Calculated properties

Calculations on RhCuSn₃ (I4mm) (on the lattice of RhCuAl3) with r²SCAN yield a near-Fermi-level density of states (DOS, window half-width ≈ 0.2 eV) of 0.458 states/eV per atom.

With HSEsol, we obtain for HfZnGa₂ (P4/mmm) a computed band-gap energy of 0.00 eV.

Calculations on BaYAs (I4/mmm) with PET-MAD-S 1.6 (machine-learned potential) yield a polycrystalline shear modulus in the Voigt-Reuss-Hill approximation of 23.04 GPa, a Hill Young's modulus E_H of 58.48 GPa, a C11 of 71.16 GPa, a C12 of 28.92 GPa, a C13 of 24.81 GPa and a C33 of 80.92 GPa.

Calculations on MgSnF₆ (P-31c) with SevenNet-0 (machine-learned potential) yield a polycrystalline shear modulus in the Voigt-Reuss-Hill approximation of 28.37 GPa, a Hill Young's modulus E_H of 64.39 GPa, a C11 of 50.22 GPa, a C12 of 7.32 GPa, a C13 of 19.53 GPa and a C33 of 87.14 GPa.

Calculations on LaPtSbO₆ (P-31c) with SevenNet-0 (machine-learned potential) yield a K_0 of 121 GPa.

With PBEsol, we obtain for YbBiO₄ (I4₁/amd) a CBM effective mass of 0.17 m_e.

Calculations on ZrTiV₃Ir (R3m) with PBEsol yield a near-Fermi-level density of states (DOS, window half-width ≈ 0.2 eV) of 0.614 states/eV per atom.

Calculations on NbFeAs (P-62m) with LDA (remark: not the ground state) yield a C13 of 200.1 GPa, a C33 of 338.4 GPa, a C44 of 110.6 GPa, a largest local magnetic moment (spin contribution) of 0.372 μB, an E_MAE (easy axis > 0) of -0.011 meV atom⁻¹ and a uniaxial magnetocrystalline anisotropy constant K_u (positive for easy axis) of -0.132 MJ/m³.

With HLE17, we obtain for Ni₂Cu₇Sn₃ (Imm2) a near-Fermi-level density of states (DOS, window half-width ≈ 0.4 eV) of 0.317 states/eV per atom.

Calculations on HfPd₂In (P4/mmm) (+0.75% uniaxial strain along [100]) with PBEsol yield a computed band-gap energy of 0.00 eV. When unstrained HfPd2In (Heusler, Fm-3m) is measured, the band gap is 0 eV (a metal, no gap).

With HSE06, we obtain for Bi₂Ge₃O₉ (P6₃/m) (+1% biaxial strain in the (0001) plane) a computed smallest direct gap of 4.520 eV.

With r²SCAN, we obtain for Co₃In₂B₂ (Cmmm) a magnetization M of 0.42 μB/atom.

With PBEsol, we obtain for FePd₃Ag (Cmcm) a magnetization M of 0.80 μB/atom.

Calculations on PbMg₂SeTe₂ (P3m1) (at 2 GPa) with vdW-DF3-opt2 yield a cell volume per atom of 33.0 A^3/atom.

Calculations on V5Co (Cmmm) (+1.5% biaxial strain in the (001) plane, other dimensions held) with PET-OMat-S (machine-learned potential) yield an E(ε) − E(0) of 7.132 meV atom⁻¹ and an average in-plane stress (tensile positive) of 5.734 GPa.

Calculations on Mo₃Au₅ (Cmmm) (at 6 GPa) with LDA yield a computed band-gap energy of 0.00 eV.

With HSE06, we obtain for Nb₂RuIrO₈ (Imm2) a largest local magnetic moment (spin contribution) of 0.808 μB.

Calculations on C₇H₇ClN₂O (P-1) with rVV10 (remark: without LO-TO splitting) yield a highest optical phonon frequency at Γ of 3168 cm⁻¹.

With PBEsol, we obtain for CsYCdCl6 (P312) a cell volume per atom of 34.2 A^3/atom.

With rMGGAC, we obtain for MnPtSe₄ (C2/m) a largest local magnetic moment (spin contribution) of 3.512 μB.

With WC, we obtain for Rh₂CoAl₃ (P4/mmm) (remark: doubtful: the smearing may have much effect on the result) a magnetization M of 0.03 μB/atom.

Calculations on Ag₂CaGeS₂Se₂ (Fmm2) with GW (G0W0 from r2SCAN) yield a computed band-gap energy of 2.17 eV.

Calculations on Co₂Rh₃Pt₂ (C2/m) with vdW-DF2 yield a magnetization M of 0.75 μB/atom.

With optB88-vdW+U, we obtain for BiCrCl₆ (C2) a largest local magnetic moment (spin contribution) of 2.991 μB.

With PBEsol, we obtain for Al4ZrTi2O12 (R-3) (-3% uniaxial strain along [11-20]) (remark: doubtful) a harmonic mean of the directional hole effective masses of 0.969 m_e.

Calculations on Y₅Rh₂O₁₂ (C2/m) (at 8 GPa) with PBEsol yield a near-Fermi-level density of states (DOS, window half-width ≈ 0.4 eV) of 0.425 states/eV per atom and a spin polarization near the Fermi level of -19.91 %.

Calculations on S (C2/c) (+3% shear strain between [010] and [001]) with TM yield a CBM effective mass of 0.54 m_e.

With r²SCAN, we obtain for Hf₂NbAl (Cmcm) (-3% uniaxial strain along [001], other dimensions held) an average nearest-neighbor distance of 2.881 Å, a minimum first-shell distance around Hf of 2.869 Å and a maximum first-shell Hf–neighbour separation r_max of 3.309 Å.

Calculations on AuSb₃O₆ (P2/m) (at 15 GPa) with PBEsol yield a cell volume per atom of 12.7 A^3/atom.

With PBEsol, we obtain for Rh₇Co (I4/mmm) a lattice constant a of 5.310 Å, a unit-cell edge length c of 7.484 Å, a calculated density of 12.26 g/cm^3 and an average nearest-neighbor distance of 2.651 Å.

With LDA, we obtain for LaLuN2 (P4/mmm) (remark: doubtful: the average over energy may be far from the value at the Fermi level itself, and can even change the other way) a near-Fermi-level density of states (DOS, window half-width ≈ 0.2 eV) of 0.135 states/eV per atom.

Calculations on PbTiSe₃ (Amm2) with PBEsol yield a computed band-gap energy of 0.00 eV.